Calculated properties

With HSE06 hybrid DFT, we obtain for tin substituting for hafnium in non-crystalline O-Hf (33.3 at.% Hf, balance O) (average over sites) (remark: this method missed its lab check; a learned potential made the glass; only 3 of 6 sites gave a value) a vertical level above valence band (charge +1 to 0) of 2.63 eV and a vertical level below conduction band (charge +1 to 0) of 3.01 eV.